Within Boltzmann equation in the hybrid HSE06, with Hg's mass set to 65.4, HgSe3Zn2 (space group Cc, No. 9) (temperature: 300, mass of: Hg, mass: 65.4) is found to have a direction-averaged lattice thermal conductivity κ_lat at 300 K from the HSE06 phonon BTE with one element's atomic mass altered of 4.63 W m-1 K-1, a largest principal value of the HSE06 BTE lattice thermal conductivity tensor at 300 K after mass substitution on one element of 4.86 W m-1 K-1, a lattice thermal conductivity along the least conductive direction at 300 K (BTE, HSE06, atomic mass of one element changed) of 4.38 W m-1 K-1, a κL,max/κL,min at 300 K (HSE06 phonon BTE, mass of one element altered) of 1.11, an average isotopically pure lattice thermal conductivity at 300 K (BTE, HSE06, atomic mass of one element changed) of 4.69 W m-1 K-1 and a mean relative phonon linewidth at 300 K (BTE, HSE06, one element's mass changed) of 2.00 %.

ilmenite-type GeMnO3 (temperature: 300, mass of: Ge, mass: 47.9) was studied in Boltzmann equation in the hybrid HSE06, with Ge's mass set to 47.9 (remark: without scattering by spins), where its direction-averaged lattice thermal conductivity κ_lat at 300 K from the HSE06 phonon BTE with one element's atomic mass altered equals 10.20 W m-1 K-1, its largest principal value of the HSE06 BTE lattice thermal conductivity tensor at 300 K after mass substitution on one element equals 11.28 W m-1 K-1, its lattice thermal conductivity along the least conductive direction at 300 K (BTE, HSE06, atomic mass of one element changed) equals 8.02 W m-1 K-1, its κL,max/κL,min at 300 K (HSE06 phonon BTE, mass of one element altered) equals 1.41, its average isotopically pure lattice thermal conductivity at 300 K (BTE, HSE06, atomic mass of one element changed) equals 10.24 W m-1 K-1 and its lattice thermal conductivity along the a axis at 300 K from the Boltzmann transport equation using HSE06, with the mass of one element altered equals 11.28 W m-1 K-1.